wurtzite aluminum nitride, Nᵢ–B_Al center, charge +1, spin 1, about Cs symmetry by DD-PBE0 on HSE06 geometries (remark: the ground state is unsure) => total net spin on aluminum atoms 0.11 electrons, total net spin on boron atoms 0.05 electrons, total net spin on nitrogen atoms 1.83 electrons
hexagonal lanthana, F_O–Al_La center, charge 0, spin 1/2, on the O site with 6 La at a mean 2.73 Å, about C1 symmetry by HSE06 (remark: the cell is far too small for this state) => total net spin on aluminum atoms 0.00 electrons, total net spin on fluorine atoms 0.00 electrons, total net spin on lanthanum atoms 0.54 electrons, total net spin on oxygen atoms 0.45 electrons
α-Al2O3 [R-3c], C on Al's site next to Mg on Al's site, charge +2, spin 1, about C1 symmetry by PBEsol on HSE06 geometries => total net spin on aluminum atoms -0.01 electrons, total net spin on carbon atoms 0.00 electrons, total net spin on magnesium atoms 0.00 electrons, total net spin on oxygen atoms 2.01 electrons